crystal, system, functional, remark, result
freestanding (-111)-oriented monoclinic Hf0.5Zr0.5O2 (P21/c) thin film with a thickness of 6 cation layers, "Hf and Zr on alternating cation planes, unpassivated surfaces, 2 Ga_Hf and 1 V_O per 44 Å² supercell, dopants in the first (outermost) cation layer", LDA on r²SCAN+rVV10 geometries, not checked against measurements, "E_sol(Ga) per Ga, β-Ga2O3 absorbed, monoclinic HfO2 expelled 0.505 eV per Ga; E_vac offset change vs. undoped film (dopant-side face − far face) 0.15 eV"
freestanding (001)-oriented monoclinic ZrO2 (P21/c) thin film with a thickness of 6 cation layers, "2×1 cell, bare, 2 Ga_Zr + 1 V_O per 54 Å² cell, dopants in the second cation layer", PBEsol on r²SCAN+rVV10 geometries, not checked against measurements; the doped film is only metastable, "E_sol(Ga) per Ga, β-Ga2O3 absorbed, monoclinic ZrO2 expelled 0.622 eV per Ga; E_vac offset change vs. undoped film (dopant-side face − far face) 0.33 eV"